Calculated properties

| compound | case | method | remark | thermochemical threshold energy at 0 K [eV] |
|---|---|---|---|---|
| the gas-phase ion-pair formation e⁻ + Si(NMe2)2(OiPr) → Si(NMe2)(OiPr)⁺ + NMe2⁻ + e⁻ | - | B2GP-PLYP-D3(BJ)//ωB97X-D3(BJ) | not checked against measurements | 9.19 |
| Os⁺ + F + 2e⁻ channel of gas-phase OsF electron ionization | - | PBE0-D3(BJ)//ωB97X-D3(BJ) | not checked against measurements; includes a large, rough spin-orbit shift | 12.62 |
| the gas-phase dissociative ionization e⁻ + Ni(CO)3(thf) → Ni(CO)3 + THF⁺ + 2 e⁻ | thf: tetrahydrofuran | r²SCAN-D4//ωB97X-D3(BJ) | not checked against measurements | 9.50 |
| gas-phase dissociative ionization e⁻ + TiCpH → TiH + Cp⁺ + 2 e⁻ | - | CCSD(T)//ωB97X-D3(BJ) | not checked against measurements | 13.09 |
| gas-phase dissociative electron attachment e⁻ + Hacnac → CH3NHC(CH2)CHC(O)CH3⁻ + H | parent molecule: 4-methylamino-3-penten-2-one | ωB97M-V//ωB97X-D3(BJ) | not checked against measurements | 2.05 |
| the gas-phase ion-pair formation e⁻ + MoMe(CO)3 → Mo(CO)3⁺ + CH3⁻ + e⁻ | - | CCSD(T)//ωB97X-D3(BJ) | not checked against measurements | 9.63 |
| dissociative electron attachment to gas-phase InHBr2 yielding InBr2⁻ + H | - | CCSD(T)//ωB97X-D3(BJ) | not checked against measurements | -0.57 |
| the gas-phase dissociative ionization e⁻ + AlMe(CF3) → AlMe⁺ + CF3 + 2 e⁻ | - | CCSD(T)//ωB97X-D3(BJ) | not checked against measurements | 9.68 |
| the gas-phase ion-pair formation e⁻ + SiEt(NMe2)3 → Si(NMe2)3⁺ + C2H5⁻ + e⁻ | - | ωB97M-V//ωB97X-D3(BJ) | not checked against measurements | 8.86 |
| gas-phase dissociative ionization e⁻ + Zr(NH2)(NMe2) → Zr(NMe2) + NH2⁺ + 2 e⁻ | - | PBE0-D3(BJ)//ωB97X-D3(BJ) | not checked against measurements; a ground state's spin is unsure | 15.42 |
| the gas-phase dissociative electron attachment e⁻ + YMeCl2 → YMeCl⁻ + Cl | - | r²SCAN-D4//ωB97X-D3(BJ) | not checked against measurements | 4.37 |
| the gas-phase dissociative electron attachment e⁻ + SiH3(NSi2H6) → SiH2(NSi2H6)⁻ + H | - | PBE0-D3(BJ)//ωB97X-D3(BJ) | not checked against measurements | 2.03 |
| gas-phase dissociative ionization e⁻ + InH(OtBu) → In(OtBu)⁺ + H + 2 e⁻ | - | CCSD(T)//ωB97X-D3(BJ) | not checked against measurements | 9.12 |
| the gas-phase dissociative electron attachment e⁻ + YF3 → YF2⁻ + F | - | ωB97M-V//ωB97X-D3(BJ) | not checked against measurements | 5.52 |
| the gas-phase dissociative ionization e⁻ + CF3CH2CHF2 → CHF2CHCF3 + H⁺ + 2 e⁻ | parent molecule: 1,1,1,3,3-pentafluoropropane | PBE0-D3(BJ)//ωB97X-D3(BJ) | - | 17.91 |
| gas-phase dissociative ionization e⁻ + SiH2(NsBu2) → SiH2⁺ + NsBu2 + 2 e⁻ | - | PBE0-D3(BJ)//ωB97X-D3(BJ) | not checked against measurements | 11.91 |
| polar dissociation of an isolated LaBr2(NH2) molecule to LaBr2⁺ and NH2⁻ by electron impact | - | r²SCAN-D4//ωB97X-D3(BJ) | not checked against measurements | 9.46 |
| electron-impact ion-pair formation from gas-phase TeHCl giving TeCl⁺ and H⁻ | - | B2GP-PLYP-D3(BJ)//ωB97X-D3(BJ) | not checked against measurements | 10.78 |
| electron ionization of gaseous TiCl(OH) with neutral loss of TiCl to leave OH⁺ and 2 free electrons | - | CCSD(T)//ωB97X-D3(BJ) | not checked against measurements | 18.41 |
| the gas-phase dissociative ionization e⁻ + TiCl4(NH3) → TiCl3(NH3) + Cl⁺ + 2 e⁻ | - | PBE0-D3(BJ)//ωB97X-D3(BJ) | not checked against measurements | 16.17 |
| electron-induced ion-pair dissociation of gaseous PH(CF3) into CF3⁺ and PH⁻ | - | PBE0-D3(BJ)//ωB97X-D3(BJ) | not checked against measurements | 10.88 |
| gas-phase dissociative ionization e⁻ + AlMe2(OEt) → AlMe(OEt)⁺ + CH3 + 2 e⁻ | - | B2GP-PLYP-D3(BJ)//ωB97X-D3(BJ) | not checked against measurements | 9.70 |
| gas-phase dissociative ionization e⁻ + SiMe(OMe)2 → SiMe(OMe)⁺ + OCH3 + 2 e⁻ | - | r²SCAN-D4//ωB97X-D3(BJ) | not checked against measurements | 11.05 |
| gas-phase dissociative electron attachment e⁻ + InMe(nBu) → In(nBu)⁻ + CH3 | - | ωB97M-V//ωB97X-D3(BJ) | not checked against measurements | 1.00 |
| gas-phase EI fragmentation pathway RuO2H + e⁻ → Ru(O)H + O⁺ + 2e⁻ | - | B2GP-PLYP-D3(BJ)//ωB97X-D3(BJ) | not checked against measurements | 19.18 |
| gas-phase dissociative electron attachment e⁻ + BF3(SMe2) → BF2(SMe2)⁻ (as loosely held pieces) + F | - | B2GP-PLYP-D3(BJ)//ωB97X-D3(BJ) | not checked against measurements | 6.32 |
| electron-impact cracking of HfF4(OH2) gas to HfF3(OH2)⁺ + F + 2e⁻ | - | ωB97M-V//ωB97X-D3(BJ) | not checked against measurements | 13.12 |
| the gas-phase dissociative ionization e⁻ + GeClI3 → GeClI2 + I⁺ + 2 e⁻ | - | ωB97M-V//ωB97X-D3(BJ) | not checked against measurements | 12.58 |
| gas-phase dissociative ionization e⁻ + AlBr3(SMe2) → AlBr3 + Me2S⁺ + 2 e⁻ | - | CCSD(T)//ωB97X-D3(BJ) | not checked against measurements | 9.89 |
| dissociative electron attachment to gas-phase SbHF yielding SbH⁻ + F | - | CCSD(T)//ωB97X-D3(BJ) | not checked against measurements | 2.97 |
| gas-phase dissociative electron attachment e⁻ + SbH2(OEt) → SbH2 + OEt⁻ | - | PBE0-D3(BJ)//ωB97X-D3(BJ) | not checked against measurements | 1.08 |
| gas-phase dissociative ionization e⁻ + PH2(NEt2) → PH2⁺ + NEt2 + 2 e⁻ | - | B2GP-PLYP-D3(BJ)//ωB97X-D3(BJ) | not checked against measurements | 12.50 |